Simulation summary

r2SCAN+U run on CoPdRh2O6 in Cmmm, no. 65 finished: net magnetization = 0.14 μB/atom
r2SCAN meta-GGA run on epsilon-Fe2N finished: ħω_p (intraband, unscreened) = 2.71 eV, first (lowest) plasmon energy = 12.00 eV, solar absorptance αs (opaque) = 46 %, VLT (10 nm film) = 26 %, average imaginary part of the interband relative permittivity (800–2500 nm) = 34
r2SCAN meta-GGA run on VNiAs2 in Pnma finished: real part of the dielectric constant at a wavelength of 633 nm = 8.5, imaginary part of the dielectric function at 633 nm = 21
r2SCAN meta-GGA run on Sc8Ru2Pd in Imm2 finished: reflectance (λ = 450 nm) = 48 %, reflectance (λ = 550 nm) = 49 %, reflectance (λ = 633 nm) = 50 %, reflectance (λ = 650 nm) = 51 %